Simulation summary

Task: estimate the SevenNet-0 (machine-learned potential) result for I5LiSn2 [C2].
Answer: lowest optical phonon at the zone centre (negative if imaginary) -42.14 cm⁻¹